Calculated properties

Formula  System  Functional  Remark  Result
α-cristobalite SiO2(101) with 4.9 Si-H per nm²  etch step (*O)3SiH + HF(g) → (*O)3SiF + H2(g) (HF replacing H), computational cell spanning 1.63 nm² in the surface plane  RPBE//r²SCAN+rVV10  r2SCAN+rVV10 missed its lab check on barriers  activation barrier (from the adsorbed state) 1.57 eV; transition-state energy (relative to the separated reactants) 1.53 eV; reverse barrier (from the adsorbed products) 2.73 eV
H-terminated Si(110) except at the reaction site  reaction Al(CH3)3(g) → Al(CH3)2* + CH3* (dissociative adsorption) at two bonded surface atoms (bare Si and bare Si), cell cross-section 1.25 nm² parallel to the surface  r²SCAN+rVV10  this method missed its lab check on barriers; a barrierless path may exist; the saddle may be that of another motion  activation barrier (from the adsorbed state) 0.02 eV; transition-state energy (relative to the separated reactants) -0.80 eV; reverse barrier 1.87 eV
otherwise clean Si(001)-2×1, with one Ge atom just under the site  reaction PH2* → PH* + H* (decomposition of an adsorbed fragment; the group's H moves to a surface Si atom that is two bonds from its site, and its P atom bonds to a surface Si atom that is bonded to its site) at the two atoms of one dimer (Si-PH2 and Si-H), 2.36 nm² cell  r²SCAN+rVV10  this method missed its lab check on barriers; a bare dimer is flat rather than buckled in some state  activation barrier 0.83 eV; reverse barrier 0.97 eV